Simulation summary

| formula | space group | method | magnetic moment [μB/atom] |
|---|---|---|---|
| AsHgS<sub>3</sub>Tl | Cmce, #64 | r²SCAN+rVV10 | 0.0 |
| La<sub>3</sub>Sb<sub>2</sub>Y | P-4m2, #115 | r²SCAN+rVV10 | 0.1 |
| AgF<sub>4</sub>NbO | C2, #5 | r²SCAN+rVV10 | 0.0 |
| LuOsB4 | Cmmm | r2SCAN meta-GGA | 0.0 |
| ScRh6P4 | P-6 | r2SCAN meta-GGA | 0.0 |
| CaGeRh | Pnma, #62 | DFT (PBEsol) | 0.0 |
| Bi<sub>2</sub>F<sub>36</sub>Hg<sub>5</sub>Si<sub>4</sub> | R-3, #148 | HSE06+D3 | 0.0 |
| Al<sub>2</sub>Au<sub>2</sub>Ba<sub>3</sub> | Immm, #71 | r2SCAN meta-GGA | 0.0 |
| GeO<sub>9</sub>Si<sub>3</sub>Sr | P-6c2, #188 | r2SCAN meta-GGA | 0.0 |
| Ga<sub>2</sub>Pt<sub>3</sub>Si<sub>4</sub> | P-3m1, #164 | r2SCAN meta-GGA | 0.0 |
| SrHF (strontium hydride fluoride) | P4<sub>2</sub>/mmc, #131 | r2SCAN meta-GGA | 0.0 |
| BaPoO3 | P21/m | r2SCAN meta-GGA | 0.0 |
| Hf3Mo2C4 | P-3m1 | r2SCAN meta-GGA | 0.0 |
| AcPtSn | Pnma, #62 | r²SCAN+rVV10 | 0.0 |
| Os<sub>2</sub>Th | Fd-3m, #227 | r2SCAN meta-GGA | 0.0 |
| Ba<sub>2</sub>F<sub>6</sub>Pd | Cmce, #64 | r²SCAN+rVV10 | 0.0 |
| Li<sub>2</sub>Nb<sub>8</sub>Pt<sub>2</sub>Rh<sub>7</sub> | I4/mmm, #139 | r²SCAN+rVV10 | 0.0 |
| KNa<sub>2</sub>TaTe<sub>4</sub> | I-42m, #121 | r²SCAN+rVV10 | 0.0 |
| AsB<sub>2</sub>Mo<sub>4</sub>V | I4/mcm, #140 | r²SCAN+rVV10 | 0.0 |
| Pt<sub>7</sub>Rh<sub>2</sub>Te<sub>8</sub> | R3m, #160 | r²SCAN+rVV10 | 0.0 |
| BiB<sub>3</sub>O<sub>6</sub> (bismuth triborate) | P3c1, #158 | r2SCAN meta-GGA | 0.0 |
| Ni<sub>2</sub>Si (dinickel silicide) | P-62m, #189 | r2SCAN meta-GGA | 0.0 |
| Be<sub>3</sub>CaRu<sub>2</sub> | P6/mmm, #191 | r2SCAN meta-GGA | 0.0 |
| H<sub>6</sub>Li<sub>2</sub>NaY | Fm-3m, #225 | DFT (PBE) | 0.0 |
| Ti2Cd2N | P-3m1 | r2SCAN meta-GGA | 0.0 |
| HLi<sub>3</sub>O<sub>2</sub> | Ima2, #46 | rev-vdW-DF2 | 0.0 |
| LaO<sub>6</sub>RhSr<sub>3</sub> | R-3c, #167 | r2SCAN meta-GGA | 0.0 |
| KO<sub>8</sub>Sr<sub>5</sub>Ta | Immm, #71 | DFT (PBEsol) | 0.0 |
| antiperovskite La3InN | Pm-3m | r²SCAN+rVV10 | 0.0 |
| Ba<sub>2</sub>BiCaO<sub>6</sub> | R-3, #148 | r2SCAN meta-GGA | 0.1 |
| Cl<sub>3</sub>Hg<sub>2</sub>KO<sub>3</sub>S | Cmc2<sub>1</sub>, #36 | HSE06+D3 | 0.0 |
| α-zinc borate phosphate | - | r2SCAN meta-GGA | 0.0 |